Simulation summary

[PBEsol] HfSnO₄ (Pmmm, #47), point defect Bi_Hf (site 2 of 2), sublattice concentration 1/4 (remark: doubtful): calculated maximum gap around the Fermi energy = 0.760 eV
[PBEsol] α-BaZrP2O8 (C2/m): calculated maximum gap around the Fermi energy = 4.388 eV, calculated E_LUMO − E_HOMO = 4.388 eV